Calculated properties

crystal & symmetry & system & functional & work function [eV] \\
\hline
(100) tetragonal GaNbZr surface & P4/nmm, tetragonal & 5.7 Å thin film & optB88-vdW & 3.9 \\
(001) orthorhombic Ga6Mn5 surface & Immm, orthorhombic & 11.8 Å thin film & r2SCAN+rVV10 & 4.4 \\
(11-20) hexagonal GaAu surface & P63/mmc, hexagonal & 9.6 Å thin film & HSEsol & 4.5 \\
(10-10) hexagonal Zn2RuSi surface & P63/mmc, hexagonal & 3.4 Å thin film & hybrid DFT (HSE06) & 3.8 \\
(010) orthorhombic Co2MoTi3Si3 surface & Amm2, orthorhombic & 21.5 Å thin film & DFT (LDA) & 4.3 \\
(110) tetragonal Nb2Ti2CN3 surface & P4mm, tetragonal & 6.5 Å thin film & hybrid DFT (HSE06) & 2.9 \\
Ba2Ag & I4/mmm & (110) surface, 11.5 Å film & DFT (PBEsol) & 2.4 \\
ZrNi5B2 & Immm & (100) surface, 8.4 Å film & r2SCAN+SOC & 4.4 \\
(101) tetragonal Ni2TiSi3 surface & I4/mmm, tetragonal & 7.3 Å thin film & optPBE-vdW & 4.7 \\
(110) tetragonal AlLa5Mg4 surface & P4/mmm, tetragonal & 5.5 Å thin film & hybrid DFT (HSE06) & 2.9 \\
(110) cubic AlRuMnTi surface & F-43m, cubic & 6.3 Å thin film & DFT (PBEsol) & 4.6 \\
(110) tetragonal Al5CuCo4 surface & P4/mmm, tetragonal & 8.0 Å thin film & HSE12s & 4.6 \\